First-principles data

Ge14SiSn in P3m1, trigonal
functional: PBEsol
E_form: 0.03 eV atom⁻¹

CSi3Sn6 in R3m, rhombohedral
functional: LDA
remark: doubtful: it includes the strain energy of another functional's geometry
E_form: 0.43 eV atom⁻¹

Al2Co4CrNi in R-3m, rhombohedral
functional: LDA
remark: doubtful: it includes the strain energy of another functional's geometry
E_form: -0.25 eV atom⁻¹

AlGaIn4Sb6 in Cm, monoclinic
functional: PBEsol+D3
remark: doubtful: it includes the strain energy of another functional's geometry
E_form: -0.08 eV atom⁻¹

LaCoAuGa2 in P4/nmm
functional: MACE-MPA-0 (machine-learned potential)
E_form: -0.54 eV atom⁻¹

AuO6ScSr2 in Fm-3m, cubic
functional: PBEsol
E_form: -2.18 eV atom⁻¹

C4GeSn in P-3m1, trigonal
functional: r2SCAN
E_form: 0.70 eV atom⁻¹

Hf4S in Pm-3m, cubic
functional: MACE-MPA-0 (machine-learned potential)
E_form: -0.38 eV atom⁻¹

Sb4SSe3Te2 in R3m
functional: r²SCAN+rVV10
remark: doubtful: it includes the strain energy of another functional's geometry
E_form: -0.21 eV atom⁻¹

B4Ca2GaIn3O14 in R3, rhombohedral
functional: SevenNet-0 (machine-learned potential)
E_form: -2.26 eV atom⁻¹

GeMgSe3 in Pnma, orthorhombic
functional: LAK
remark: doubtful: it includes the strain energy of another functional's geometry
E_form: -0.37 eV atom⁻¹

Na2SO3 in P21/c
functional: PBEsol
E_form: -1.74 eV atom⁻¹
expt.: Na2SO3 (P-3): formation enthalpy = -261.2 kcal/mol, or -1.888 eV/atom (291 K)

Li4BaAs2 in R-3m
functional: r²SCAN+rVV10
remark: doubtful: it includes the strain energy of another functional's geometry
E_form: -1.01 eV atom⁻¹

Co3Pd5 in P2/m, monoclinic
functional: PBEsol
remark: not the ground state
E_form: 0.16 eV atom⁻¹

Ag8Al2P in C2/m, monoclinic
functional: PET-OMat-S (machine-learned potential)
E_form: 0.02 eV atom⁻¹

C4H20Al4Cl2P2O6 in P-1
functional: SCAN
remark: doubtful: it includes the strain energy of another functional's geometry
E_form: -0.86 eV atom⁻¹

TiCuPd in P6/mmm
functional: PET-OMAD-S (machine-learned potential)
E_form: -0.26 eV atom⁻¹

Li4O6Rb2U in P-3m1, trigonal
functional: PBEsol
E_form: -2.16 eV atom⁻¹

CoGdSn2 in Cmmm, orthorhombic
functional: MACE-MPA-0 (machine-learned potential)
E_form: -0.42 eV atom⁻¹

Mg2CdPbSeTe3 in Pm
functional: r2SCAN
E_form: -0.78 eV atom⁻¹

Br4Cs2I2Nb in I4/mmm, tetragonal
functional: r²SCAN-L
remark: doubtful: it includes the strain energy of another functional's geometry
E_form: -1.50 eV atom⁻¹

Co3PRh in Pm-3m, cubic
functional: RPA@PBEsol
remark: doubtful: it includes the strain energy of another functional's geometry
E_form: 0.51 eV atom⁻¹

CdMg2SeTe4Zn2 in Cm, monoclinic
functional: PBEsol
E_form: -0.59 eV atom⁻¹

Ga4Al3NAs6 in R3m
functional: PET-OMat-S (machine-learned potential)
E_form: -0.28 eV atom⁻¹

S2Sb9Se4 in P-1, triclinic
functional: AM05
remark: doubtful: it includes the strain energy of another functional's geometry
E_form: -0.12 eV atom⁻¹

Sc3YSe3S3 in R3
functional: r2SCAN
E_form: -2.11 eV atom⁻¹

HfScZn4 in P63mc
functional: LDA
remark: doubtful: it includes the strain energy of another functional's geometry
E_form: -0.28 eV atom⁻¹

BiLaO6Sc2 in Pmn2_1, orthorhombic
functional: PBEsol
E_form: -3.05 eV atom⁻¹

CaPbTe2 in P4/mmm
functional: r2SCAN
E_form: -1.21 eV atom⁻¹

Rb3RhO4 in I4/mmm
functional: PBEsol
E_form: -1.10 eV atom⁻¹

AuB4Hf in P6/mmm, hexagonal
functional: RPA@r²SCAN
E_form: -0.06 eV atom⁻¹

S3Se2TeZn6 in R3m, rhombohedral
functional: PET-OMat-S (machine-learned potential)
E_form: -0.69 eV atom⁻¹